formula  symmetry  theory  remark  enthalpy of formation [eV atom⁻¹]
VMo5Ni2  P-4m2  PET-OMat-S (machine-learned potential)  -  0.00
Y$_3$RuZn$_2$  #123  TPSS  -  -0.36
MgHg$_3$O$_4$  #139  LAK  doubtful: it includes the strain energy of another functional's geometry  -0.77
Mn$_4$Fe$_2$Si$_3$Ge$_3$  #44  PBEsol  -  -0.25
CdPbPAs  R3m  OFR2  -  0.03
GaGe$_2$Sb  #122  MACE-MPA-0 (machine-learned potential)  -  0.05
Cd$_3$Zn$_2$Al  #65  r2SCAN  -  0.15
VNi$_2$Zn  #123  r2SCAN  -  -0.22
Mg2GaSbN4  Pmn21  r2SCAN  doubtful: two programs disagree under PBEsol  -0.56
ZnTaVO$_6$  #1  PBEsol  -  -2.31
Au$_6$TeO$_6$  #148  PBEsol  -  -0.13
La$_2$CoAg$_3$Si$_4$  #21  AM05  not the ground state; doubtful: it includes the strain energy of another functional's geometry  -0.53
KNa4CuO2Se  P4/mmm  r2SCAN+D3(BJ)  -  -1.27
Zr$_2$CAs  #194  LDA  -  -1.08
KAgAlF$_6$  #5  HSE06  -  -2.62
ZnBi$_2$TiO$_6$  #146  r2SCAN+D3(BJ)-ATM  -  -1.99